Calculated properties

Task: estimate the HSE06 result for SnCo4 [R-3m] (remark: doubtful).
Answer: ΔEf 0.2 eV/atom

Q: What does PET-OMat-S (machine-learned potential) give for CoSrBa2Se6 [Fm-3m] (remark: without LO-TO splitting)?
A: The highest phonon wavenumber at q = 0 (without LO–TO splitting) is 262 cm-1.